A C atom (in C6H18N3Ti; bonded to 3 H and N; one of 6 alike) of the adsorbed product of the step Ti(NMe2)4 → Ti(NMe2)3* + NMe2* on adsorbate-free Cu (111) facet (adsorbate coverage of 1.14 per nm²) was studied in RPBE ΔSCF on r²SCAN+rVV10 geometries (remark: not checked against measurements; the product may have lower forms), where its ΔEB(C 1s) vs. gas-phase Ti[N(CH3)2]4 (C bonded to 3 H and N) after adding Φ of the adsorbate-free surface to the Fermi-referenced EB equals -0.66 eV.
A C atom (bonded to O and 2 C) of intact adsorbed acetone on Ru(0001)-p(2×2)-O (θ = 1/4, hcp sites) (adsorbate coverage of 0.99 per nm²) was studied in RPBE ΔSCF on r²SCAN+rVV10 geometries (remark: not checked against measurements), where its core-level C 1s binding-energy shift (relative to C bonded to O and 2 C in gaseous acetone, after adding the adsorbate-free surface's work function) equals -2.77 eV.
Within r²SCAN ΔSCF on r²SCAN+rVV10 geometries, a C atom (in a molecule with no bond to the surface; bonded to H, 2 C and Co; one of 5 alike) of intact adsorbed CoCp(CO)2 on amorphous SiO₂ with a surface OH density of 4.1 nm⁻² (adsorbate coverage of 0.69 per nm²) (remark: not checked against measurements; one small patch, and a learned potential made the glass; the surface is metastable, as it has a lower form) is found to have a core-level C 1s binding-energy shift (relative to C bonded to H, 2 C and Co in gaseous CoCp(CO)2) of -0.54 eV, an initial-state part of the C 1s shift (relative to C bonded to H, 2 C and Co in gaseous CoCp(CO)2) of 0.21 eV and a final-state (screening) part of the C 1s shift (relative to C bonded to H, 2 C and Co in gaseous CoCp(CO)2) of -0.75 eV.
Within r²SCAN ΔSCF, W on C's site in C in Fd-3m (charge +2, atom: C with 4 C at 1.52 to 1.63 Å and 1 W at 2.18 Å, 2.2 Å from the defect) (remark: such values missed their lab check) is found to have a C 1s core-level shift relative to the perfect crystal of 2.47 eV, an initial-state term of ΔEB(C 1s) (defective minus perfect crystal) of 2.78 eV and a final-state relaxation contribution to the C 1s BE shift from the perfect-lattice value of -0.31 eV.
A C atom (in C5H7O2; bonded to H and 2 C) of reacted acetylacetone (enol) (split into C5H7O2 (on Zn) and H (on O)) on hydroxyl-terminated wurtzite ZnO(0001) with bridging OH at a surface density of 5.6 nm⁻² (adsorbate coverage of 0.92 per nm²) was studied in r²SCAN ΔSCF on r²SCAN+rVV10 geometries (remark: not checked against measurements; the slab has an unscreened polarization field; other products may be lower), where its C 1s core-level shift with respect to the C bound to H and 2 C atoms in gaseous Hacac equals -2.27 eV, its initial-state part of the C 1s shift (relative to C bonded to H and 2 C in gaseous Hacac) equals -0.90 eV and its final-state (screening) part of the C 1s shift (relative to C bonded to H and 2 C in gaseous Hacac) equals -1.37 eV.
Within RPBE ΔSCF on r²SCAN+rVV10 geometries, a C atom (in C2H6Al; bonded to 3 H and Al, and to Mo of the surface) of the adsorbed product of the step AlMe3 → AlMe2* + Me* on bare Mo(110) (coverage 0.89 per nm²) (remark: not checked against measurements; the product may have lower forms) is found to have a C 1s binding energy shift relative to C bonded to 3 H and Al in gas-phase trimethylaluminum, with the work function of the adsorbate-free surface added of -1.49 eV.
Within r²SCAN ΔSCF on r²SCAN+rVV10 geometries, a C atom (bonded to H, 2 C and Zr) of intact adsorbed ZrCp(NMe2)3 on bare α-Al2O3(0001) (coverage 0.73 per nm²) (remark: not checked against measurements; partly dissociated, with a bond stretched by over 18%; at best metastable, as a reacted form is lower) is found to have a core-level C 1s binding-energy shift (relative to C bonded to H, 2 C and Zr in gaseous ZrCp(NMe2)3) of -0.48 eV, an initial-state part of the C 1s shift (relative to C bonded to H, 2 C and Zr in gaseous ZrCp(NMe2)3) of 0.40 eV and a final-state (screening) part of the C 1s shift (relative to C bonded to H, 2 C and Zr in gaseous ZrCp(NMe2)3) of -0.88 eV.
A C atom (bonded to 2 H, C and S) of intact adsorbed BuSH on amorphous HfO2 with 6.7 OH per nm² (coverage 0.84 per nm²) was studied in PBEsol ΔSCF on r²SCAN+rVV10 geometries (remark: not checked against measurements; one small patch, and a learned potential made the glass), where its core-level C 1s binding-energy shift (relative to C bonded to 2 H, C and S in gaseous BuSH) equals -1.19 eV.
Interstitial C next to interstitial H in 4H-SiC in P63mc (4H polytype, charge +1, on the C site with 4 Si at 1.88 to 1.90 Å, atom: C with 1 H at 1.09 Å, 1 C at 1.34 Å and 2 Si at 1.86 Å, part of the defect) was studied in HSE06 ΔSCF on r²SCAN geometries (remark: such values missed their lab check; it made C-H's shift too negative), where its C 1s XPS chemical shift vs. the mean of all carbon sites in the defect-free crystal equals 1.35 eV.
Within r²SCAN ΔSCF on r²SCAN+rVV10 geometries, a C atom (in C2H5O; bonded to 2 H, O and C) of reacted Si(OEt)4 (split into C6H15O3Si (on Si) and C2H5O (on Si)) on adsorbate-free Si(100) with buckled Si-Si dimers in a p(2×2) arrangement (adsorbate coverage of 0.85 per nm²) (remark: not checked against measurements; other products may be lower) is found to have a core-level C 1s binding-energy shift (relative to C bonded to 2 H, O and C in gaseous Si(OEt)4) of -0.40 eV, an initial-state part of the C 1s shift (relative to C bonded to 2 H, O and C in gaseous Si(OEt)4) of 1.28 eV and a final-state (screening) part of the C 1s shift (relative to C bonded to 2 H, O and C in gaseous Si(OEt)4) of -1.68 eV.
Within r²SCAN ΔSCF on r²SCAN+rVV10 geometries, a C atom (in C10H8Ru; bonded to H, 2 C and Ru; C-C 1.42 to 1.45 Å, C-Ru 2.21 Å; one of 4 alike) of reacted RuCp2 (split into C10H8Ru (on Ir) and 2 × H (on Ir)) on adsorbate-free Ir (111) facet (adsorbate coverage of 0.98 per nm²) (remark: not checked against measurements; other products may be lower) is found to have a C 1s core-electron binding energy shift (ΔCEBE) from C attached to H, 2 C and Ru in an isolated RuCp2 molecule after adding the work function of the surface without adsorbate of -0.16 eV, an initial-state part of the C 1s shift (relative to C bonded to H, 2 C and Ru in gaseous RuCp2, after adding the adsorbate-free surface's work function) of 2.13 eV and a final-state (screening) part of the C 1s shift (relative to C bonded to H, 2 C and Ru in gaseous RuCp2, after adding the adsorbate-free surface's work function) of -2.29 eV.
Within PBEsol ΔSCF on r²SCAN+rVV10 geometries, a C atom (in C4F6; bonded to 2 C and F; one of 2 alike) of reacted hexafluorobutadiene (inserted into a surface Ge-Si bond) on Si0.5Ge0.5(100)-(2×1), with one H on each dimer atom (coverage 0.82 per nm²) (remark: not checked against measurements; one random arrangement of the alloy; other products may be lower; less sure, as electrons probably drifted into a level that the hole pulls down) is found to have a core-level C 1s binding-energy shift (relative to C bonded to 2 C and F in gaseous C4F6) of -2.28 eV.
Within r²SCAN ΔSCF on r²SCAN+rVV10 geometries, a C atom (in C8H10O2Ru; bonded to 3 C and Ru; one of 2 alike) of the adsorbed product of the step Ru(dmbd)(CO)3 → Ru(dmbd)(CO)2* + CO* (dmbd = 2,3-dimethylbutadiene) on bare TiN(100) (coverage 0.86 per nm²) (remark: not checked against measurements; the product may have lower forms; a charge-transfer final state, so the main line may lie higher) is found to have a core-level C 1s binding-energy shift (relative to C bonded to 3 C and Ru in gaseous Ru(dmbd)(CO)3, after adding the adsorbate-free surface's work function) of -3.24 eV and a final-state (screening) part of the C 1s shift (relative to C bonded to 3 C and Ru in gaseous Ru(dmbd)(CO)3, after adding the adsorbate-free surface's work function) of -1.71 eV.
Within r²SCAN ΔSCF on r²SCAN+rVV10 geometries, a C atom (in C2H7NSi; bonded to 3 H and N; one of 2 alike) of the adsorbed product of the step N-H* + N-SiH(NMe2)2* → (N)2SiH(NMe2)* + HNMe2 (earlier: SiH(NMe2)3 binds at N-H and loses NMe2 as HNMe2) on (0001)-oriented β-Si₃N₄ with surface concentrations of 6.0 × 10¹⁴ NH₂/cm² and 6.0 × 10¹⁴ NH/cm² (adsorbate coverage of 0.67 per nm²) (remark: not checked against measurements; the product may have lower forms) is found to have a C 1s core-level shift (CLS) referenced to C with 3 H and one N as bonded neighbors in the free tris(dimethylamino)silane (3DMAS) molecule of -1.17 eV, an initial-state shift ΔE_init(C 1s) relative to C bonded to 3 H and N in a free SiH(NMe2)3 molecule of -0.30 eV and a final-state (screening) part of the C 1s shift (relative to C bonded to 3 H and N in gaseous SiH(NMe2)3) of -0.87 eV.
Within HSE06 ΔSCF on r²SCAN+rVV10 geometries, a C atom (in C4H10Ga; bonded to 2 H, C and Ga; C-C 1.53 Å, C-Ga 1.99 Å) of reacted GaEt3 (split into C4H10Ga (on O) and C2H5 (on Ga)) on clean a-InGaZnO₄ slab (adsorbate coverage of 0.86 per nm²) (remark: not checked against measurements; one small patch, and a learned potential made the glass; other products may be lower) is found to have a core-level C 1s binding-energy shift (relative to C bonded to 2 H, C and Ga in gaseous GaEt3) of -0.15 eV.